Simulation summary

CaMgPt2Al (space group I-4m2), (100) surface, 8.2 Å film
functional: r2SCAN+D3(BJ)
remark: doubtful
D(E) averaged from about 0.2 eV below to about 0.2 eV above E_F: 0.336 states/eV per atom

Ga6Ag (space group #123), neutral gallium-site vacancy (8-fold site), in the gallium-rich limit, using a cell of 28 atoms
functional: DFT-HSE06
remark: doubtful: it includes the strain energy of another functional's geometry
ΔE_f: 0.3 eV

ZrGeO4(010) surface (space group #14), film thickness 9.3 Å
functional: DFT (LDA)
ionization energy: 7.9 eV

Sc2As(001) surface (space group #129), film thickness 14.8 Å
functional: TASK
work function φ: 1.5 eV

SnPb4S4Te (space group #160)
functional: DFT-PBEsol
ΔH_f: -0.5 eV per atom

Al4TaSc (space group #216), hafnium-for-scandium substitution, sublattice concentration 1/4
functional: MS1
remark: doubtful: it includes the strain energy of another functional's geometry
energy of substitution: 0.1 eV

AgIn5 (space group P4/mmm), (110) surface, 9.2 Å film
functional: DFT-r2SCAN
E_surf: 0.4 J/m²

Zr2La2O5Te2 (space group #139)
functional: N12
hole effective mass (harmonic mean over directions): 0.523 m_e

CaLaCo4As4 (space group P4/mmm)
functional: DFT-PBEsol
lattice parameter a: 3.964 Å
unit cell dimension c: 10.32 Å
D_calc: 7.317 g cm⁻³
average distance from each atom to its closest neighbor: 2.468 Å
closest atom–atom distance: 2.298 Å

Rh7Y (space group #225), palladium-for-rhodium substitution (next to 12 Rh), sublattice concentration 1/28
functional: DFT-r2SCAN
lattice parameter a: 7.809 Å
mean dopant–neighbour distance over the 12 closest atoms: 2.786 Å
ΔV/V (per-atom volumes): 0.343 %

Ga2In2STe5(010) surface (space group #8), film thickness 6.2 Å
functional: HISS
remark: doubtful: the cells may differ in a second way, such as a distortion that only some of them made, so their differences needn't come from the stated change
computed band gap: 2.2 eV

AlCoU (space group #189), silicon-for-aluminum substitution, sublattice concentration 1/9
functional: DFT-PBEsol
D(E) averaged from about 0.4 eV below to about 0.4 eV above E_F: 1.576 states/eV per atom
spin polarization near E_F: 38.23 %
total magnetization of the cell: 9.511 μB
maximum site-projected spin moment: 1.113 μB

Fe2La3B2N3(100) surface (space group #139), film thickness 7.3 Å
functional: DFT-PBEsol
net spin moment: 0.3 Bohr magnetons per atom

PtTl2Cl6 (space group #225)
functional: HSE12s
computed band gap: 3.1 eV

Cu2WNbTi2 (space group #99)
functional: BEEF-vdW
volume per atom: 15 Å3/atom

Ti2Hf3S2Se8 (space group #12), neutral hafnium-site vacancy (next to 6 Se), calculated in a cell of 45 atoms
functional: r2SCANh
remark: doubtful: the cell, or its vacuum, may be too small for this result
computed largest spacing between adjacent energy levels near the Fermi level: 0.993 eV
computed HOMO-LUMO gap: 0.993 eV